First-principles data

When Ti2Te3 (space group R-3) (-3% biaxial strain in the (10-10) plane) is calculated with r²SCAN, the calculated band gap is 0.00 eV.
When Ni5GaSe2 (space group I4/mmm) is calculated with HSE, the calculated band gap is 0.00 eV.
When RbTaF6 (rubidium hexafluorotantalate) (space group R-3m) is calculated with r2SCAN+rVV10, the calculated band gap is 7.05 eV.
When C8H6IN (space group P-1) is calculated with HSE06+D3, the calculated band gap is 4.06 eV.
When Co4Pt3Mn2 (space group C2/m) (-3.6% biaxial strain in the (001) plane) is calculated with PBEsol+DMFT, the calculated band gap is 0.00 eV.
We ran r2SCAN+SOC on TaTi3Si4C8 (space group R3m) (at 4 GPa) and found that its calculated band gap is 0.00 eV.
We ran rev-vdW-DF2 on GeCPb6 (space group Cmm2) and found that its calculated band gap is 0.00 eV.
We ran LDA (VWN) on TaWN2 (space group P-6m2) and found that its calculated band gap is 0.00 eV.